Simulation summary

With transition-state theory on optB88-vdW//r2SCAN+rVV10 (no better than guessing on published processes), we obtain for the initial uptake of tetrakis(tert-butoxo)hafnium with no inhibitor on clean TiN(100) vs. a-HfO2 with 6.7 OH/nm² (precursor partial pressure 10 Pa) (remark: r2SCAN+rVV10 missed its lab check on sticking probabilities; first steps on ideal surfaces, not a film's selectivity; one patch of a glass that a learned potential made; this approach missed its lab check on selectivity; uptake on TiN(100) may be too high) an orders of magnitude in uptake-rate ratio, TiN(100) over HfO2, at 150 °C of 0.0, an orders of magnitude in uptake-rate ratio, TiN(100) over HfO2, at 250 °C of 0.0 and an orders of magnitude in uptake-rate ratio, TiN(100) over HfO2, at 350 °C of 0.0.